According to MACE-MPA-0 (machine-learned potential), Pb substituting for Cu in CuBS2 (space group I-42d) (1 in 8) has a substitution energy of 2.33 eV.
At the SCAN0 level, Be₂GeSiP₄ (space group I4̄, No. 82) shows a calculated band gap of 2.38 eV.
At the EAM (force field) level, Mo₅Ta₄ (space group I4/mmm, No. 139) shows a shear modulus (Hill average) of 93.67 GPa, a Young's modulus (Hill average) of 247.7 GPa, an elastic constant C11 of 344.3 GPa, an elastic constant C12 of 180.9 GPa, an elastic constant C13 of 176.6 GPa and an elastic constant C33 of 335.3 GPa.
According to DFT-PBEsol, the (100) surface of Nb3Ge2 (space group P4/mbm) (10.2 Å film) has a density of states within about 0.2 eV of the Fermi level of 0.666 states/eV per atom.